Calculated properties

Within DD-PBE0 on HSE06 geometries, N-site P in β-N4Si3 (charge +1, spin 1/2, on the N site with 3 Si at a mean 1.73 Å, about C3h symmetry, nucleus: Si with 3 N at 1.70 to 1.71 Å and 1 P at 2.12 Å, 2.12 Å from the atom with the most spin, mean of 3 alike) (remark: this charge is never the stable one; the isotropic part lacks core polarization) is found to have an A_iso(²⁹Si) of 20.6 MHz and an anisotropic ²⁹Si hyperfine constant b (A∥ = a + 2b) of 1.13 MHz.